Relaxed structures from a DFT study of Cu substituting for Si at the Σ9 (221)[1-10] symmetric tilt grain boundary in fluorite CoSi2

They can include metastable forms and reference structures, such as a clean host or a free molecule. Learned potentials proposed many of the starting structures, and made any amorphous part.

A periodic cell (Co84CuSi167), relaxed in r2SCAN with the first 42 atoms held:
252
Lattice="11.276 0 0 0 11.276 0 0 0 24.9794" pbc="T T T"
Si 0.94 6.16 0.242
Si 4.698 6.16 0.242
Si 8.457 6.16 0.242
Co 2.819 4.987 0.597
Co 6.578 4.987 0.597
Co 10.336 4.987 0.597
Si 0.94 3.656 0.816
Si 4.698 3.656 0.816
Si 8.457 3.656 0.816
Si 2.819 9.243 1.074
Si 6.578 9.243 1.074
Si 10.336 9.243 1.074
Co 0.94 8.095 1.354
Co 4.698 8.095 1.354
Co 8.457 8.095 1.354
Si 2.819 6.859 1.876
Si 6.578 6.859 1.876
Si 10.336 6.859 1.876
Si 0.94 1.265 1.994
Si 4.698 1.265 1.994
Si 8.457 1.265 1.994
Si 0.94 6.903 22.986
Si 4.698 6.903 22.986
Si 8.457 6.903 22.986
Si 2.819 1.221 23.104
Si 6.578 1.221 23.104
Si 10.336 1.221 23.104
Co 0.94 2.457 23.626
Co 4.698 2.457 23.626
Co 8.457 2.457 23.626
Si 2.819 3.605 23.905
Si 6.578 3.605 23.905
Si 10.336 3.605 23.905
Si 0.94 9.294 24.164
Si 4.698 9.294 24.164
Si 8.457 9.294 24.164
Co 2.819 10.625 24.382
Co 6.578 10.625 24.382
Co 10.336 10.625 24.382
Si 0.94 0.522 24.738
Si 4.698 0.522 24.738
Si 8.457 0.522 24.738
Co 2.82 0.001 2.098
Co 6.577 0.002 2.106
Co 10.338 0.001 2.106
Si 2.819 4.381 2.748
Si 6.579 4.383 2.749
Si 10.336 4.382 2.749
Si 0.94 9.982 2.716
Si 4.699 9.982 2.716
Si 8.458 9.983 2.717
Co 0.94 3.135 3.111
Co 4.7 3.135 3.111
Co 8.458 3.134 3.112
Si 2.82 1.868 3.568
Si 6.579 1.869 3.576
Si 10.337 1.869 3.576
Si 0.941 7.494 3.614
Si 4.699 7.494 3.614
Si 8.458 7.497 3.616
Co 2.82 6.262 4.075
Co 6.579 6.264 4.075
Co 10.337 6.264 4.074
Si 2.821 10.654 4.404
Si 6.58 10.66 4.413
Si 10.34 10.66 4.412
Si 0.941 5 4.502
Si 4.699 5 4.502
Si 8.458 5.001 4.501
Co 0.943 9.405 4.883
Co 4.701 9.406 4.883
Co 8.46 9.412 4.884
Si 0.945 2.523 5.359
Si 4.701 2.522 5.36
Si 8.461 2.523 5.362
Si 2.823 8.148 5.39
Si 6.582 8.151 5.387
Si 10.338 8.15 5.387
Co 2.824 1.247 5.747
Co 6.582 1.258 5.765
Co 10.342 1.257 5.765
Si 8.462 0.005 6.221
Si 0.945 11.274 6.216
Si 4.703 11.275 6.216
Si 2.824 5.631 6.273
Si 6.581 5.63 6.272
Si 10.343 5.631 6.272
Co 0.948 4.38 6.731
Co 4.7 4.38 6.731
Co 8.462 4.379 6.727
Si 2.824 3.103 7.109
Si 6.575 3.115 7.138
Si 10.35 3.115 7.137
Si 0.948 8.748 7.099
Si 4.705 8.749 7.099
Si 8.464 8.764 7.1
Co 2.827 7.491 7.61
Co 6.588 7.501 7.603
Co 10.341 7.501 7.603
Si 2.829 0.603 7.967
Si 6.587 0.632 7.988
Si 10.348 0.632 7.988
Si 0.944 6.248 8.091
Si 4.71 6.248 8.091
Si 8.465 6.252 8.079
Co 0.946 10.628 8.408
Co 4.713 10.628 8.409
Co 8.468 10.649 8.418
Si 0.991 3.776 8.95
Si 4.669 3.776 8.95
Si 8.467 3.766 8.913
Si 2.83 9.398 8.878
Si 6.594 9.411 8.874
Si 10.341 9.411 8.874
Co 2.83 2.428 9.305
Co 6.59 2.502 9.376
Co 10.345 2.502 9.374
Si 0.942 1.246 9.72
Si 4.717 1.246 9.722
Si 8.468 1.257 9.742
Si 2.83 6.884 9.79
Si 6.592 6.937 9.775
Si 10.345 6.938 9.774
Co 8.468 5.644 10.377
Co 0.896 5.683 10.399
Co 4.762 5.683 10.398
Si 6.591 4.378 10.482
Si 10.343 4.378 10.481
Cu 2.829 4.304 10.621
Si 0.953 10.06 10.613
Si 4.713 10.06 10.613
Si 8.471 10.061 10.618
Co 2.833 8.826 11.142
Co 6.595 8.829 11.139
Co 10.347 8.829 11.138
Si 0.955 7.696 11.428
Si 4.712 7.696 11.427
Si 8.471 7.673 11.414
Si 2.834 2.023 11.646
Si 6.592 1.99 11.675
Si 10.35 1.991 11.674
Co 0.956 0.666 11.879
Co 4.71 0.666 11.88
Co 8.471 0.657 11.896
Si 2.832 10.773 12.24
Si 6.585 10.766 12.246
Si 10.357 10.767 12.246
Si 2.84 5.148 12.697
Si 6.593 5.114 12.716
Si 10.362 5.114 12.715
Co 0.947 6.298 13.088
Co 4.731 6.298 13.087
Co 8.476 6.285 13.082
Si 2.837 7.62 13.308
Si 6.606 7.622 13.306
Si 10.345 7.621 13.306
Si 0.964 2.046 13.554
Si 4.71 2.046 13.555
Si 8.475 2.039 13.567
Co 2.837 3.208 13.834
Co 6.594 3.186 13.846
Co 10.356 3.186 13.846
Si 0.956 4.428 14.362
Si 4.715 4.428 14.362
Si 8.473 4.42 14.363
Si 2.835 10.017 14.475
Si 6.595 10.017 14.479
Si 10.351 10.017 14.479
Co 0.956 0.006 14.58
Co 4.713 0.006 14.581
Co 8.472 0.004 14.599
Si 2.833 1.307 15.196
Si 6.59 1.3 15.204
Si 10.353 1.3 15.204
Si 0.955 6.899 15.239
Si 4.714 6.899 15.238
Si 8.473 6.897 15.231
Co 2.834 8.15 15.6
Co 6.592 8.147 15.598
Co 10.351 8.147 15.599
Si 2.833 3.785 16.099
Si 6.591 3.783 16.102
Si 10.352 3.783 16.103
Si 0.953 9.414 16.059
Si 4.712 9.414 16.059
Si 8.47 9.411 16.065
Co 0.955 5.015 16.565
Co 4.71 5.015 16.564
Co 8.47 5.015 16.562
Si 0.953 0.619 16.894
Si 4.71 0.619 16.895
Si 8.469 0.619 16.901
Si 2.832 6.28 16.987
Si 6.591 6.279 16.99
Si 10.349 6.279 16.99
Co 2.83 1.869 17.367
Co 6.588 1.868 17.373
Co 10.348 1.868 17.373
Si 2.829 8.757 17.847
Si 6.588 8.755 17.845
Si 10.346 8.755 17.845
Si 0.95 3.128 17.877
Si 4.708 3.128 17.877
Si 8.467 3.127 17.876
Co 0.948 10.024 18.249
Co 4.707 10.024 18.249
Co 8.466 10.021 18.253
Si 2.827 0.002 18.708
Si 6.586 0 18.71
Si 10.344 0 18.71
Si 0.947 5.646 18.76
Si 4.708 5.646 18.759
Si 8.465 5.646 18.757
Co 2.826 6.9 19.214
Co 6.586 6.9 19.215
Co 10.343 6.9 19.215
Si 2.825 2.516 19.587
Si 6.584 2.516 19.59
Si 10.343 2.516 19.59
Si 0.945 8.168 19.619
Si 4.705 8.168 19.619
Si 8.463 8.167 19.622
Co 0.945 3.776 20.095
Co 4.704 3.776 20.094
Co 8.462 3.776 20.093
Si 0.944 10.643 20.475
Si 4.702 10.642 20.475
Si 8.461 10.642 20.477
Si 2.823 5.026 20.566
Si 6.582 5.027 20.567
Si 10.341 5.027 20.567
Co 2.822 0.63 20.904
Co 6.58 0.63 20.906
Co 10.339 0.63 20.906
Si 0.942 1.861 21.364
Si 4.7 1.861 21.363
Si 8.459 1.862 21.363
Si 2.821 7.51 21.404
Si 6.58 7.51 21.404
Si 10.339 7.51 21.404
Co 0.942 8.774 21.867
Co 4.699 8.774 21.868
Co 8.458 8.774 21.869
Si 2.82 10.023 22.231
Si 6.578 10.022 22.231
Si 10.337 10.022 22.231
Si 0.942 4.345 22.262
Si 4.7 4.345 22.262
Si 8.459 4.345 22.262
Co 2.82 5.64 22.874
Co 6.578 5.641 22.875
Co 10.338 5.641 22.875

A periodic cell (Co84CuSi167), relaxed in r2SCAN with the first 42 atoms held:
252
Lattice="11.276 0 0 0 11.276 0 0 0 24.9794" pbc="T T T"
Si 0.94 6.16 0.242
Si 4.698 6.16 0.242
Si 8.457 6.16 0.242
Co 2.819 4.987 0.597
Co 6.578 4.987 0.597
Co 10.336 4.987 0.597
Si 0.94 3.656 0.816
Si 4.698 3.656 0.816
Si 8.457 3.656 0.816
Si 2.819 9.243 1.074
Si 6.578 9.243 1.074
Si 10.336 9.243 1.074
Co 0.94 8.095 1.354
Co 4.698 8.095 1.354
Co 8.457 8.095 1.354
Si 2.819 6.859 1.876
Si 6.578 6.859 1.876
Si 10.336 6.859 1.876
Si 0.94 1.265 1.994
Si 4.698 1.265 1.994
Si 8.457 1.265 1.994
Si 0.94 6.903 22.986
Si 4.698 6.903 22.986
Si 8.457 6.903 22.986
Si 2.819 1.221 23.104
Si 6.578 1.221 23.104
Si 10.336 1.221 23.104
Co 0.94 2.457 23.626
Co 4.698 2.457 23.626
Co 8.457 2.457 23.626
Si 2.819 3.605 23.905
Si 6.578 3.605 23.905
Si 10.336 3.605 23.905
Si 0.94 9.294 24.164
Si 4.698 9.294 24.164
Si 8.457 9.294 24.164
Co 2.819 10.625 24.382
Co 6.578 10.625 24.382
Co 10.336 10.625 24.382
Si 0.94 0.522 24.738
Si 4.698 0.522 24.738
Si 8.457 0.522 24.738
Co 2.82 0.004 2.1
Co 6.578 0.003 2.1
Co 10.338 0.003 2.099
Si 2.819 4.382 2.749
Si 6.577 4.376 2.746
Si 10.335 4.376 2.747
Si 0.941 9.981 2.709
Si 4.699 9.98 2.711
Si 8.457 9.981 2.713
Co 0.941 3.132 3.109
Co 4.698 3.132 3.11
Co 8.456 3.131 3.111
Si 2.82 1.87 3.57
Si 6.578 1.867 3.577
Si 10.337 1.869 3.574
Si 0.937 7.485 3.611
Si 4.699 7.487 3.612
Si 8.457 7.488 3.613
Co 2.819 6.258 4.08
Co 6.58 6.25 4.074
Co 10.333 6.251 4.075
Si 2.822 10.65 4.402
Si 6.581 10.656 4.407
Si 10.336 10.656 4.405
Si 0.94 4.991 4.509
Si 4.698 4.99 4.511
Si 8.457 4.984 4.518
Co 0.94 9.401 4.868
Co 4.703 9.402 4.873
Co 8.459 9.405 4.878
Si 0.941 2.513 5.355
Si 4.704 2.514 5.356
Si 8.456 2.508 5.358
Si 2.822 8.142 5.388
Si 6.582 8.138 5.374
Si 10.337 8.138 5.377
Co 2.825 1.25 5.754
Co 6.579 1.248 5.765
Co 10.336 1.252 5.762
Si 0.944 0.003 6.185
Si 4.701 11.272 6.207
Si 8.459 11.271 6.218
Si 2.821 5.625 6.278
Si 6.585 5.593 6.265
Si 10.334 5.596 6.267
Co 0.944 4.351 6.736
Co 4.697 4.352 6.739
Co 8.46 4.331 6.752
Si 0.936 8.744 7.071
Si 4.713 8.743 7.075
Si 8.459 8.74 7.084
Si 2.822 3.086 7.154
Si 6.573 3.082 7.171
Si 10.345 3.083 7.174
Co 2.825 7.511 7.62
Co 6.584 7.471 7.583
Co 10.34 7.475 7.588
Si 2.828 0.62 7.973
Si 6.575 0.62 7.989
Si 10.34 0.627 7.986
Si 0.949 6.229 8.05
Si 4.706 6.23 8.052
Si 8.462 6.216 8.066
Co 0.941 10.643 8.358
Co 4.706 10.626 8.395
Co 8.462 10.638 8.413
Si 6.598 9.383 8.827
Si 10.324 9.39 8.823
Si 0.96 3.732 8.927
Si 4.682 3.739 8.933
Si 2.825 9.419 8.866
Si 8.457 3.697 8.95
Co 2.818 2.432 9.426
Co 6.531 2.446 9.444
Co 10.381 2.445 9.455
Si 6.587 6.869 9.747
Si 10.338 6.871 9.748
Si 0.962 1.173 9.839
Si 4.674 1.169 9.831
Si 8.454 1.23 9.755
Si 2.855 6.936 9.753
Co 0.999 5.627 10.358
Co 8.465 5.588 10.359
Co 4.661 5.656 10.372
Si 0.909 10.006 10.448
Si 2.833 4.306 10.529
Si 6.55 4.363 10.509
Si 10.375 4.366 10.509
Si 4.758 9.976 10.521
Si 8.455 9.991 10.593
Co 6.587 8.748 11.066
Co 10.383 8.778 11.068
Si 1.039 7.638 11.266
Si 8.482 7.624 11.399
Si 4.641 7.694 11.413
Co 2.814 9.149 11.374
Si 6.467 1.835 11.695
Si 10.418 1.843 11.703
Si 2.804 1.919 11.693
Co 8.417 0.591 11.896
Co 1.192 0.274 12.025
Co 4.425 0.321 12.002
Si 6.537 10.66 12.224
Si 10.252 10.698 12.229
Si 6.587 5.072 12.741
Si 10.391 5.098 12.736
Si 2.813 5.163 12.712
Cu 0.772 9.245 12.996
Co 8.47 6.242 13.084
Co 4.719 6.289 13.066
Co 0.965 6.413 13.087
Si 6.604 7.599 13.289
Si 2.909 7.68 13.323
Si 10.279 7.538 13.413
Si 2.926 10.354 13.391
Si 0.995 1.894 13.548
Si 4.661 1.928 13.532
Si 8.483 2.009 13.546
Co 6.541 3.089 13.8
Co 10.422 3.106 13.8
Co 2.81 3.186 13.776
Si 8.475 4.346 14.329
Si 0.968 4.441 14.325
Si 4.696 4.397 14.324
Si 6.586 10.041 14.481
Co 8.508 0.001 14.616
Si 10.38 10.054 14.568
Co 1.117 11.143 14.698
Co 4.632 11.215 14.681
Si 2.847 1.324 15.23
Si 6.573 1.252 15.201
Si 10.413 1.261 15.204
Si 8.461 6.878 15.234
Si 4.68 6.974 15.197
Si 0.973 6.972 15.256
Co 2.832 8.417 15.486
Co 6.608 8.142 15.587
Co 10.306 8.143 15.668
Si 2.832 3.795 16.066
Si 6.567 3.783 16.065
Si 10.379 3.785 16.072
Si 4.758 9.411 16.111
Si 8.451 9.411 16.085
Si 0.915 9.387 16.181
Co 8.47 4.982 16.523
Co 0.984 5.066 16.521
Co 4.683 5.069 16.508
Si 0.98 0.621 16.945
Si 4.704 0.63 16.934
Si 8.477 0.637 16.907
Si 2.84 6.387 16.918
Si 6.597 6.272 16.973
Si 10.337 6.258 16.999
Co 2.838 1.91 17.387
Co 6.585 1.885 17.358
Co 10.373 1.881 17.358
Si 2.833 8.808 17.845
Si 6.591 8.76 17.846
Si 8.475 3.122 17.867
Si 0.957 3.174 17.862
Si 4.716 3.174 17.854
Si 10.337 8.769 17.895
Co 0.942 10.036 18.325
Co 4.72 10.034 18.288
Co 8.459 10.041 18.262
Si 2.834 0.019 18.72
Si 6.587 0.023 18.715
Si 10.34 0.019 18.717
Si 8.465 5.638 18.729
Si 0.951 5.652 18.742
Si 4.707 5.653 18.733
Co 2.829 6.921 19.165
Co 6.587 6.897 19.202
Co 10.342 6.892 19.218
Si 2.828 2.541 19.599
Si 6.585 2.524 19.58
Si 10.348 2.524 19.581
Si 0.944 8.161 19.64
Si 4.712 8.168 19.626
Si 8.46 8.168 19.626
Co 0.943 3.791 20.089
Co 4.71 3.792 20.083
Co 8.465 3.778 20.084
Si 2.826 5.045 20.543
Si 8.46 10.649 20.487
Si 0.945 10.657 20.519
Si 4.703 10.653 20.499
Si 6.588 5.031 20.56
Si 10.338 5.028 20.57
Co 2.825 0.648 20.911
Co 6.581 0.642 20.908
Co 10.336 0.643 20.91
Si 0.941 1.876 21.362
Si 4.705 1.878 21.361
Si 8.458 1.871 21.364
Si 2.824 7.51 21.385
Si 6.581 7.508 21.397
Si 10.338 7.509 21.407
Co 0.944 8.773 21.877
Co 4.701 8.773 21.869
Co 8.458 8.776 21.869
Si 2.823 10.024 22.232
Si 6.579 10.027 22.23
Si 10.337 10.025 22.231
Si 0.942 4.348 22.26
Si 4.702 4.348 22.256
Si 8.459 4.345 22.257
Co 2.82 5.639 22.856
Co 6.58 5.639 22.87
Co 10.336 5.64 22.878

A periodic cell (Co84CuSi167), relaxed in r2SCAN with the first 42 atoms held:
252
Lattice="11.276 0 0 0 11.276 0 0 0 24.9794" pbc="T T T"
Si 0.94 6.16 0.242
Si 4.698 6.16 0.242
Si 8.457 6.16 0.242
Co 2.819 4.987 0.597
Co 6.578 4.987 0.597
Co 10.336 4.987 0.597
Si 0.94 3.656 0.816
Si 4.698 3.656 0.816
Si 8.457 3.656 0.816
Si 2.819 9.243 1.074
Si 6.578 9.243 1.074
Si 10.336 9.243 1.074
Co 0.94 8.095 1.354
Co 4.698 8.095 1.354
Co 8.457 8.095 1.354
Si 2.819 6.859 1.876
Si 6.578 6.859 1.876
Si 10.336 6.859 1.876
Si 0.94 1.265 1.994
Si 4.698 1.265 1.994
Si 8.457 1.265 1.994
Si 0.94 6.903 22.986
Si 4.698 6.903 22.986
Si 8.457 6.903 22.986
Si 2.819 1.221 23.104
Si 6.578 1.221 23.104
Si 10.336 1.221 23.104
Co 0.94 2.457 23.626
Co 4.698 2.457 23.626
Co 8.457 2.457 23.626
Si 2.819 3.605 23.905
Si 6.578 3.605 23.905
Si 10.336 3.605 23.905
Si 0.94 9.294 24.164
Si 4.698 9.294 24.164
Si 8.457 9.294 24.164
Co 2.819 10.625 24.382
Co 6.578 10.625 24.382
Co 10.336 10.625 24.382
Si 0.94 0.522 24.738
Si 4.698 0.522 24.738
Si 8.457 0.522 24.738
Co 2.819 0 2.106
Co 6.579 0 2.109
Co 10.338 0 2.106
Si 2.822 4.383 2.746
Si 6.578 4.382 2.75
Si 10.334 4.382 2.746
Si 0.941 9.98 2.718
Si 4.699 9.981 2.72
Si 8.458 9.981 2.72
Co 0.941 3.135 3.099
Co 4.699 3.134 3.113
Co 8.457 3.134 3.114
Si 2.82 1.869 3.575
Si 6.579 1.869 3.578
Si 10.338 1.869 3.574
Si 0.941 7.498 3.613
Si 4.701 7.498 3.615
Si 8.456 7.498 3.615
Co 2.822 6.267 4.071
Co 6.579 6.265 4.073
Co 10.335 6.268 4.07
Si 2.821 10.657 4.413
Si 6.581 10.659 4.416
Si 10.34 10.656 4.412
Si 0.94 5.005 4.471
Si 4.699 5.002 4.503
Si 8.458 5.002 4.502
Co 0.943 9.404 4.885
Co 4.701 9.408 4.889
Co 8.461 9.408 4.889
Si 0.944 2.511 5.338
Si 4.697 2.524 5.366
Si 8.467 2.524 5.365
Si 2.822 8.146 5.395
Si 6.581 8.148 5.392
Si 10.34 8.146 5.395
Co 2.821 1.252 5.762
Co 6.582 1.258 5.767
Co 10.343 1.251 5.761
Si 4.702 0.002 6.223
Si 8.461 0.002 6.223
Si 0.944 11.27 6.216
Si 2.829 5.635 6.266
Si 6.582 5.627 6.268
Si 10.336 5.636 6.265
Co 0.943 4.388 6.634
Co 4.703 4.38 6.729
Co 8.463 4.38 6.728
Si 6.583 3.114 7.133
Si 10.361 3.113 7.15
Si 0.947 8.752 7.103
Si 4.701 8.752 7.104
Si 8.469 8.752 7.104
Si 2.803 3.114 7.152
Co 2.818 7.493 7.616
Co 6.585 7.493 7.607
Co 10.351 7.493 7.616
Si 2.835 0.616 7.978
Si 6.588 0.631 7.991
Si 10.34 0.615 7.977
Si 0.947 6.211 8.113
Si 4.703 6.249 8.079
Si 8.467 6.25 8.079
Co 0.95 10.637 8.409
Co 4.715 10.636 8.418
Co 8.46 10.636 8.419
Cu 0.952 3.829 8.94
Si 4.715 3.762 8.915
Si 8.46 3.763 8.914
Si 2.83 9.412 8.876
Si 6.588 9.402 8.877
Si 10.345 9.412 8.876
Co 2.882 2.446 9.388
Co 10.294 2.447 9.385
Co 6.588 2.505 9.386
Si 4.729 1.239 9.747
Si 8.448 1.24 9.746
Si 0.95 1.273 9.726
Si 2.816 6.942 9.788
Si 6.588 6.918 9.776
Si 10.361 6.943 9.788
Si 2.791 4.363 10.436
Si 10.386 4.364 10.433
Co 4.683 5.633 10.377
Co 8.492 5.633 10.376
Si 6.588 4.388 10.499
Co 0.95 5.69 10.546
Si 0.953 10.075 10.611
Si 4.717 10.051 10.62
Si 8.465 10.051 10.62
Co 2.833 8.835 11.143
Co 6.591 8.807 11.139
Co 10.349 8.836 11.144
Si 4.705 7.667 11.411
Si 8.478 7.666 11.412
Si 0.953 7.723 11.468
Si 2.84 1.991 11.684
Si 6.59 1.981 11.68
Si 10.342 1.992 11.682
Co 4.716 0.646 11.899
Co 8.465 0.648 11.898
Co 0.952 0.668 11.888
Si 6.592 10.745 12.252
Si 2.825 10.768 12.253
Si 10.355 10.769 12.253
Si 2.816 5.123 12.684
Si 6.599 5.11 12.738
Si 10.382 5.122 12.683
Co 0.96 6.316 13.119
Co 4.711 6.282 13.08
Co 8.484 6.282 13.081
Si 2.847 7.626 13.32
Si 6.596 7.608 13.308
Si 10.345 7.625 13.321
Si 0.957 2.046 13.562
Si 4.713 2.037 13.566
Si 8.478 2.037 13.565
Co 2.834 3.195 13.834
Co 10.356 3.195 13.834
Co 6.595 3.179 13.852
Si 0.956 4.43 14.366
Si 4.711 4.419 14.362
Si 8.477 4.419 14.362
Si 2.837 10.015 14.486
Si 6.593 10.016 14.487
Si 10.35 10.015 14.485
Co 0.955 0.005 14.583
Co 4.712 0.004 14.602
Co 8.473 0.004 14.6
Si 2.833 1.304 15.204
Si 6.592 1.295 15.211
Si 10.351 1.304 15.203
Si 4.714 6.895 15.232
Si 8.473 6.895 15.232
Si 0.955 6.902 15.261
Co 2.838 8.149 15.61
Co 6.592 8.142 15.598
Co 10.347 8.149 15.61
Si 2.832 3.783 16.101
Si 6.592 3.782 16.105
Si 10.353 3.783 16.101
Si 0.953 9.413 16.064
Si 4.715 9.41 16.068
Si 8.467 9.41 16.068
Co 0.953 5.013 16.571
Co 4.71 5.014 16.561
Co 8.472 5.014 16.561
Si 0.952 0.619 16.898
Si 4.71 0.619 16.905
Si 8.47 0.619 16.904
Si 2.833 6.278 16.994
Si 6.59 6.277 16.99
Si 10.348 6.278 16.995
Co 2.829 1.869 17.372
Co 6.589 1.869 17.378
Co 10.348 1.869 17.372
Si 6.588 8.752 17.846
Si 0.95 3.127 17.881
Si 4.707 3.128 17.878
Si 8.468 3.128 17.878
Si 2.83 8.756 17.853
Si 10.346 8.756 17.853
Co 0.949 10.024 18.253
Co 4.709 10.021 18.256
Co 8.464 10.022 18.256
Si 2.828 0.001 18.711
Si 6.586 0 18.713
Si 10.344 0.001 18.711
Si 0.948 5.646 18.763
Si 4.707 5.645 18.758
Si 8.466 5.645 18.758
Co 2.827 6.899 19.218
Co 6.585 6.898 19.216
Co 10.344 6.899 19.218
Si 2.825 2.516 19.59
Si 6.584 2.516 19.593
Si 10.343 2.516 19.59
Si 0.946 8.168 19.622
Si 4.705 8.166 19.623
Si 8.462 8.166 19.623
Co 0.945 3.775 20.097
Co 4.704 3.776 20.095
Co 8.463 3.776 20.095
Si 0.943 10.643 20.478
Si 4.702 10.643 20.48
Si 8.46 10.643 20.479
Si 2.823 5.026 20.569
Si 6.582 5.026 20.568
Si 10.341 5.026 20.569
Co 2.822 0.63 20.906
Co 6.581 0.63 20.908
Co 10.339 0.63 20.906
Si 0.942 1.861 21.365
Si 4.7 1.862 21.364
Si 8.459 1.862 21.364
Si 2.822 7.51 21.406
Si 6.58 7.51 21.404
Si 10.339 7.51 21.407
Co 0.942 8.774 21.869
Co 4.7 8.774 21.87
Co 8.458 8.774 21.87
Si 2.82 10.023 22.232
Si 6.578 10.022 22.232
Si 10.337 10.023 22.232
Si 0.942 4.345 22.264
Si 4.7 4.345 22.263
Si 8.459 4.346 22.263
Co 2.819 5.641 22.877
Co 6.579 5.641 22.876
Co 10.338 5.641 22.877
